First-principles data

SCAN+rVV10 predicts that a Co dopant on an Al site (CoAl) (site 2 of 2) in D022 NbAl$_3$ (1/27 substitution) has a N(E) within ~0.4 eV of E$_F$ of 0.283 states/eV per atom, a near-E$_F$ spin polarization of -24.22 % and a largest local magnetic moment (spin contribution) of 1.739 Bohr magnetons.